[WC] (010) MgCdS2 surface (Pmmn), 15.9 Å thick: ionization potential = 5.19 eV
[HSE06] RbLaS2 (R-3m), (11-20) surface, 4.3 Å film: ionization potential = 5.37 eV
[HISS+SOC] KAl2NbO6 (C2/c), (001) surface, 11.3 Å film: ionization potential = 7.43 eV
[r2SCAN] AuInTe2, neutral vacancy on the Au sublattice in a sheet, periodic cell with 32 atoms: ionization potential = 5.41 eV
[r2SCAN] (010) HNiOCl surface (R3m), 8.1 Å thick: ionization potential = 6.67 eV
[PBEsol] CdI2, Br at the I position in a sheet, 1/24 substitution: ionization potential = 6.29 eV
[LDA] PbTe, (11-20)-oriented slab, roughly 11 Å in thickness, outermost Pb sites occupied by Hg: ionization potential = 5.04 eV
[HISS] Ga2SeS (P2/m), 2D sheet, 1 monolayer: ionization potential = 6.82 eV
[PBEsol] Sn2GeS2Se4, 2D sheet: ionization potential = 5.94 eV
[optPBE-vdW] KIrS2, (11-20) film, about 11 Å thick (on the ordered crystal's own axes), with Rb for the outermost K: ionization potential = 3.22 eV
[HSE06+D3(BJ)] HfZrS2Se2 (Pm), sheet, 2 layers (remark: doubtful): ionization potential = 6.33 eV
[PBEsol] (100) SrNi2ZnF8 surface (Cmmm), 10.2 Å thick: ionization potential = 6.59 eV
[r2SCAN] (100) KLi2SbSe4 surface (I-42m), 7.0 Å thick: ionization potential = 6.07 eV
[LDA] Cs2TlMnCl6, (110)-oriented slab, ca. 8 Å thick, in the ordered crystal's own setting, outermost Cl sites occupied by F: ionization potential = 5.58 eV
[LDA] (010) Pb3CdSeTe3 surface (Cm), 8.8 Å thick: ionization potential = 5.04 eV
[MS1] (010) Ag3AuS2 surface (Ibam), 19.0 Å thick: ionization potential = 4.70 eV
[r2SCAN] (010) HgZn2SSe2 surface (Imm2), 8.1 Å thick: ionization potential = 5.60 eV
[HSE06+D3] ZnSbI (Cmcm), 2D sheet, 1 monolayer: ionization potential = 5.26 eV
[r2SCAN] KBa2BiO5 (Immm), (010) surface, 12.9 Å film: ionization potential = 4.93 eV
[PBEsol] (10-10) RbFeMo2O8 surface (P-3), 14.8 Å thick (remark: not the ground state): ionization potential = 5.41 eV
[r2SCAN] (010) GaAl3P2Sb2 surface (Cm), 4.1 Å thick: ionization potential = 5.66 eV
[r2SCAN] RbCrVCl6, (11-20)-oriented slab, roughly 9 Å in thickness, outermost Cl sites occupied by Br: ionization potential = 5.49 eV
[r2SCAN] (001) scheelite-type RbReO4 surface, 9.7 Å thick: ionization potential = 7.86 eV
[r2SCAN+D4] K2MgH3F (Immm), (100) surface, 9.9 Å film: ionization potential = 4.36 eV